anatase TiO2 [I4_1/amd], Al on the Ti site complexed with N on the O site, charge +1, spin 1/2, about Cs symmetry, nucleus: Ti with 5 O at 1.87 to 2.02 Å and 1 N at 1.95 Å, 1.95 Å from the atom with the most spin by DD-PBE0 on HSE06 geometries => isotropic hyperfine parameter a for ⁴⁷Ti 4.79 MHz, A_dip(⁴⁷Ti) (A∥ = A_iso + 2A_dip) 0.73 MHz, quadrupole coupling constant eQV_zz/h for titanium-47 31.8 MHz, atomic spin population (Voronoi partitioning) 0.013 electrons
tetragonal SrTiO3, Mo on the Ti site, charge -1, spin 3/2, about C4h symmetry, nucleus: Ti with 6 O at 1.88 to 1.99 Å, 3.9 Å from the atom with the most spin, mean of 6 alike by PBEsol on HSE06 geometries (remark: hardly checked against measurements for such a metal; much of the isotropic part may be the PAW potential's error; some of the distortion may be the host's own; the orbital term is left out, and may be large) => isotropic hyperfine parameter a for ⁴⁷Ti 1.90 MHz